First-principles data

rVV10 predicts that a nanosheet of LaH<sub>2</sub>Cl (R-3m, No. 166) (2L) has an electron band mass of 2.03 m0. r2SCAN predicts that AuAlS2 (R-3m) has an electron band mass of 0.32 m0.